crystal & system & method & remark & result \\
\hline
Mn substituting for Ir at the Σ3 (112)[1$\bar{1}$0] symmetric tilt grain boundary in IrAl with the CsCl structure & substituted for Ir where the boundary is most open, one solute atom per 0.88 nm² of grain boundary & r²SCAN & not checked against measurements & segregation energy relative to a substitutional site in bulk IrAl (negative = favorable segregation) 0.50 eV \\
S substituting for Al at the metastable form of the coincidence interface of IrAl(110) with O-terminated α-quartz SiO2(0001) & interfacial solute density of one atom per 1.27 nm², 10:6 surface cells in coincidence at 0°, SiO$_{2}$ side strained by 1.4% and -0.6% & RPBE & not checked against measurements; an idealized interface, with no sites tried inside the SiO2; the partner has distorted; the clean interface may be only metastable; the solute relaxes over 1 Å off that site & E$_{seg}$,min (from a substitutional site in bulk IrAl, negative if bound) -2.96 eV \\